Calculated properties

compound  space group  functional  result
Co1 Pt2 Rh6  C2/m, no. 12  r2SCAN  Fermi-level DOS including spin-orbit effects 1.19 per eV per atom; binding energy per atom relative to free atoms (SOC included) 5.17 eV per atom
P1 S3 Yb1  P2_1/c, no. 14  r2SCAN  number of 5d electrons per ytterbium atom in filled states 1.3; number of 4f electrons per ytterbium atom in filled states 13.9; occupied Yb 4f band centre relative to the VBM -0.06 eV; number of 3p electrons per phosphorus atom in filled states 2.8; number of 3p electrons per sulfur atom in filled states 4.5; occupied S 3p band centre relative to the VBM -4.76 eV
Zr6RhTe2  P-62m  r2SCAN  (ρλ)_max (worst transport axis) 56.7 ×10⁻¹⁶ Ω m²
I8 In2 K1 Tl1  I-4m2, no. 119  r²SCAN+rVV10  mean K Bader volume 22.6 Å^3; mean Tl Bader volume 32.1 Å^3; mean In Bader volume 21.7 Å^3; mean I Bader volume 54.7 Å^3
As1 La4 Pd12  Im-3m, no. 229  r2SCAN  La 5d partial density of states at the Fermi level per eV per La atom 0.21; La 4f partial density of states at the Fermi level per eV per La atom 0.026; Pd 4d partial density of states at the Fermi level per eV per Pd atom 0.098; As 4s partial density of states at the Fermi level per eV per As atom 0.008; As 4p partial density of states at the Fermi level per eV per As atom 0.39
Ga1 Rh1 Sr1  P4/nmm, no. 129  r2SCAN  spectral position of the reflectivity minimum 500 nm; reflectivity at the dip wavelength 41 %
Br1 F6 Li1  C2/m, no. 12  r²SCAN+rVV10  conduction-band mass along the layers 2.0 m0; m*_DOS (electrons) 7.6 m0; NC (300 K) 5.2e+20 per cm³; energy distance from the lowest conduction band to the next 0.44 eV; hole effective mass 4.4 m0; in-plane mh* 3.5 m0
Ag1 As2 Sm1  P4/nmm, no. 129  r2SCAN  Sm 5d partial density of states at the Fermi level per eV per Sm atom 0.13; Ag 4d partial density of states at the Fermi level per eV per Ag atom 0.046; As 4s partial density of states at the Fermi level per eV per As atom 0.022; As 4p partial density of states at the Fermi level per eV per As atom 0.28